DFT results

At the SevenNet-0 (machine-learned potential) level, PdIn3 in P63/mmc, #194 (remark: doubtful: it relaxed to a cell whose proportions differ from the given one's by over 8%) shows an enthalpy of formation of -0.2 eV/atom.
At the r2SCAN+rVV10 level, Ru3Ni in Cmc21 shows an electronic DOS in a window of about ±0.2 eV centered on the Fermi energy of 1.035 states/eV per atom.
At the DFT (PBE) level, BiInO3 in Pnma, #62 shows a longest center-to-vertex distance in the Bi coordination polyhedron of 2.287 Å.
According to MACE-MPA-0 (machine-learned potential), LaScSi2O7 in C2, #5 (remark: without LO-TO splitting) has a highest phonon wavenumber at q = 0 (without LO–TO splitting) of 940 cm^-1.